First-principles data

Sc2 Zr1 (R32, rhombohedral)
functional: r2SCAN
interband imaginary permittivity ε″ at 3 eV: 13
interband imaginary permittivity ε″ at 5 eV: 5.0

Br1 Cs1 Hg1 (Fmmm, orthorhombic)
functional: r2SCAN+rVV10
heat of formation: -1.22 eV per atom

Al2 Ge1 Pt8 (C2/m, monoclinic)
functional: r2SCAN
real permittivity ε′ at 633 nm: -5.2
imaginary part of the dielectric function at 633 nm: 22

Ga1 Se4 Te4 V4 (F-43m, cubic)
functional: r2SCAN
centre of gravity of the occupied Te 5s states with respect to the top of the valence band: -11.53 eV
electron occupation of the 5p subshell per tellurium atom: 4.3
centre of gravity of the occupied Te 5p states with respect to the top of the valence band: -3.02 eV
electron occupation of the 4p subshell per selenium atom: 4.4
centre of gravity of the occupied Se 4p states with respect to the top of the valence band: -3.55 eV